HSE06 on r2SCAN geometries predicts that a Zn atom (bonded to 4 O at 1.89 to 1.99 Å) in a-InGaZnO₄ (cooling rate 270 K/ps) (defect-free, quenched sample 2) (remark: such values missed their lab check; a learned potential made the glass) has a ⁶⁷Zn C_Q of 20.8 MHz. HSE06 on r2SCAN geometries predicts that a Zn atom (with a share of the trapped electrons; neighbours O at 1.93, 2.02 and 2.13 Å; nearest metal Ga at 2.35 Å; 3.72 Å from the defect) at interstitial H (charge -1; as a hydroxyl; nearest metals Ga at 2.4 Å, Zn at 2.4 Å, Ga at 2.7 Å, Ga at 2.9 Å and Ga at 2.9 Å) in amorphous Ga-Zn-O with Ga:Zn = 2:1 (remark: such values missed their lab check; a learned potential made the glass; metals trap two of the electrons, and in HSE06 such forms are almost never as stable as charge +1; includes a lasting rearrangement of the glass) has a ⁶⁷Zn C_Q of -21.9 MHz and a quadrupolar asymmetry parameter ηQ of 0.62. r²SCAN predicts that a Zn atom (bonded to 4 O; 2.61 Å from the defect) at interstitial H (charge -1; as a hydroxyl; nearest metals Zn at 2.4 Å, Zn at 2.6 Å, Ga at 2.7 Å, In at 2.8 Å and In at 2.8 Å) in amorphous In-Ga-Zn oxide (In:Ga:Zn = 4:2:3) (remark: such values missed their lab check; a learned potential made the glass; metals trap two of the electrons, and in HSE06 such forms are almost never as stable as charge +1) has a ⁶⁷Zn C_Q of 21.5 MHz and a quadrupolar asymmetry parameter ηQ of 0.40. LAK on r2SCAN geometries gives a Zn atom (bonded to 5 O; to 4 O without the defect; 2.68 Å from the defect) at interstitial H (charge +1; as a hydroxyl; nearest metals Zn at 2.4 Å, Ga at 2.5 Å, Zn at 2.7 Å, Zn at 2.7 Å and Zn at 2.7 Å) in amorphous In-Ga-Zn oxide (In:Ga:Zn = 1:1:4) (remark: such values missed their lab check; a learned potential made the glass; includes a lasting rearrangement of the glass) a ⁶⁷Zn C_Q of -17.9 MHz. LAK on r2SCAN geometries predicts that a Zn atom (bonded to 5 O; 3.98 Å from the defect) at an O vacancy (charge 0; the missing O was bonded to 2 In and 2 Zn; nearest metals Zn at 1.8 Å, In at 1.9 Å, Zn at 2.2 Å, In at 2.5 Å and In at 2.9 Å) in amorphous In-Ga-Zn oxide (In:Ga:Zn = 2:1:2) (remark: such values missed their lab check; a learned potential made the glass; it may ionize in a larger cell) has a ⁶⁷Zn C_Q of 11.8 MHz. LAK on r2SCAN geometries gives a Zn atom (bonded to 4 O; 1.87 Å from the defect) at an O vacancy (charge +2; the missing O was bonded to 1 Ga and 2 Zn; nearest metals Zn at 1.9 Å, Ga at 2.4 Å, Zn at 2.5 Å, Ga at 2.8 Å and Zn at 3.6 Å) in a-InGaZnO (In:Ga:Zn = 1:3:6) (remark: such values missed their lab check; a learned potential made the glass) a ⁶⁷Zn C_Q of -10.9 MHz. HSE06 on r2SCAN geometries gives a Zn atom (bonded to 4 O at 1.89 to 2.01 Å) in amorphous Ga-Zn-O with Ga:Zn = 1:1 (defect-free, quenched sample 2) (remark: such values missed their lab check; a learned potential made the glass) a ⁶⁷Zn C_Q of 17.5 MHz. r²SCAN gives a Zn atom (bonded to 4 O; 3.94 Å from the defect) at an O vacancy holding one H (charge -1; as H on metal; the missing O was bonded to 3 Ga; nearest metals In at 1.6 Å, Zn at 1.7 Å, In at 2.6 Å, Ga at 2.7 Å and Zn at 3.9 Å) in a-InGaZnO (In:Ga:Zn = 1:2:1) (remark: such values missed their lab check; a learned potential made the glass; metals trap two of the electrons, and in HSE06 such forms are almost never as stable as charge +1; the sign means little, as η is near 1) a ⁶⁷Zn C_Q of -23.5 MHz and a quadrupolar asymmetry parameter ηQ of 0.90.